Computed values

[r²SCAN] EuAl3 (P63/mmc), (0001) surface: surface energy σ = 0.95 J/m^2